Computed values

Na2Ce2USe6 (space group C2/m) by r2SCAN+rVV10 -> opposite-spin valence band edge below the VBM 0.02 eV, CBM offset between the two spin channels 0.75 eV
CeCuTeS (space group P21/c) by r2SCAN meta-GGA -> opposite-spin valence band edge below the VBM 0.22 eV, CBM offset between the two spin channels 0.14 eV
KNaPaCl6 (space group P-31c) by r2SCAN+rVV10 -> opposite-spin valence band edge below the VBM 3.21 eV, CBM offset between the two spin channels 0.33 eV
K2MoF6 (space group P-3m1) by r2SCAN+U -> opposite-spin valence band edge below the VBM 2.98 eV, CBM offset between the two spin channels 1.04 eV
CeSiBO5 (space group P31) by r2SCAN+U -> opposite-spin valence band edge below the VBM 2.23 eV, CBM offset between the two spin channels 0.88 eV
Na2SrPuBr8 (space group P2/m) by r2SCAN+U -> opposite-spin valence band edge below the VBM 0.01 eV, CBM offset between the two spin channels 1.32 eV
BaBeNpS4 (space group P2_1/m) by r2SCAN meta-GGA -> opposite-spin valence band edge below the VBM 0.05 eV, CBM offset between the two spin channels 0.89 eV
Ce2(SeO3)3 (space group Pnma) by r2SCAN+U -> opposite-spin valence band edge below the VBM 1.79 eV, CBM offset between the two spin channels 0.35 eV
Ta8O13(SO4)8 (space group R-3) by r2SCAN meta-GGA -> opposite-spin valence band edge below the VBM 1.35 eV, CBM offset between the two spin channels 0.00 eV
Er3Fe5O12 (space group Ia-3d) by r2SCAN+U -> opposite-spin valence band edge below the VBM 0.09 eV, CBM offset between the two spin channels 0.59 eV
Fe2InSnO6 (space group P1) by r2SCAN+U -> opposite-spin valence band edge below the VBM 1.02 eV, CBM offset between the two spin channels 0.06 eV
CuFe2O4 (copper ferrite) (space group P4_122) by r2SCAN+U -> opposite-spin valence band edge below the VBM 0.02 eV, CBM offset between the two spin channels 0.95 eV
CsMnP4O12 (space group P2_1) by r2SCAN+U -> opposite-spin valence band edge below the VBM 0.63 eV, CBM offset between the two spin channels 2.06 eV
NaFeF6 (space group P4_2nm) by r2SCAN+U -> opposite-spin valence band edge below the VBM 0.25 eV, CBM offset between the two spin channels 0.26 eV
Bi12FeO20 (space group I222) by r2SCAN+U -> opposite-spin valence band edge below the VBM 0.08 eV, CBM offset between the two spin channels 1.69 eV
Rb3Y3PuS8 (space group R-3m) by r2SCAN+rVV10 -> opposite-spin valence band edge below the VBM 0.47 eV, CBM offset between the two spin channels 1.15 eV